First-principles data

Q: What does r2SCAN+D3(BJ)-ATM give for In2Ga2N3As (11-20) [R3m, rhombohedral] (5.3 Å thin film)?
A: The calculated energy band gap is 0.5 eV.

Task: estimate the r2SCAN+D4 result for CdZn5Te6 [Cm].
Answer: calculated maximum gap around the Fermi energy 1.593 eV and calculated highest occupied to lowest unoccupied eigenvalue gap 1.593 eV

Q: What does LDA give for Ba4AsSe2 [Cmcm]?
A: The density of states within about 0.4 eV of the Fermi energy is 0.552 states/eV per atom.

Q: What does GGA-PBEsol give for the (101) surface of TiCuSn4 [P4/mcc] (8.4 Å film)?
A: The calculated energy band gap is 0.0 eV.

Q: What does rMS-RPBEl give for an yttrium-for-hafnium substitution (3-fold site) in Hf4BiAsP2 [P-6m2, hexagonal] (1/16 substitution) (remark: doubtful: it includes the strain energy of another functional's geometry)?
A: The substitutional energy is -0.5 eV.

Task: estimate the r²SCAN result for a neutral niobium antisite on the ruthenium site (next to 8 Nb and 6 Ru) in Nb4Ru5Zn [P4/mmm, tetragonal] (supercell of 40 atoms).
Answer: average outward displacement of the defect's nearest neighbors 0.004 angstrom and maximum host-atom displacement 0.071 angstrom

Task: estimate the r²SCAN result for Eu2OI2 [Ibam].
Answer: largest atomic spin magnetic moment 6.569 Bohr magnetons

Task: estimate the r²SCAN result for Sb substituting for S (site 2 of 3) in Cd2STe [P3m1] (1 in 9).
Answer: substitutional energy 2.2 eV

Q: What does HSE give for FrK2NbO4 [I-42m, tetragonal]?
A: The mean atomic volume is 22 A^3/atom.

Q: What does TM give for a neutral vacancy on the manganese sublattice in Hf3MnIr2 [P4/mmm, tetragonal] (24-atom host supercell, chemical potentials taken from the elemental phases) (remark: doubtful: it includes the strain energy of another functional's geometry)?
A: The E_f is 1.8 eV.

Q: What does GGA-PBEsol give for the (001) surface of BaCu2S2 [Pnma] (5.1 Å film)?
A: The E_vac − E_CBM is 3.2 eV.

Q: What does r2SCAN+D3(BJ) give for a niobium-for-hafnium substitution in half-Heusler HfIrSb [F-43m, cubic] (1/16 substitution)?
A: The substitutional energy is 2.2 eV.

Task: estimate the GGA-PBEsol result for TiMo2Si6 [C222, orthorhombic].
Answer: formation energy from the elements -0.6 eV/atom

Q: What does vdW-DF-C09 give for a palladium-for-copper substitution in chalcopyrite CuAlSe2 (1/16 substitution)?
A: The net spin magnetisation per cell is 0.998 Bohr magnetons and the largest atomic spin magnetic moment is 0.433 Bohr magnetons.

Q: What does GGA-PBEsol give for Ta3Ag2 [I4/mmm, tetragonal] (remark: without LO-TO splitting)?
A: The highest phonon wavenumber at q = 0 (without LO–TO splitting) is 184 cm^-1.

Q: What does rVV10 give for Sb3AsS6 [P21/m]?
A: The formation energy from the elements is -0.3 eV/atom.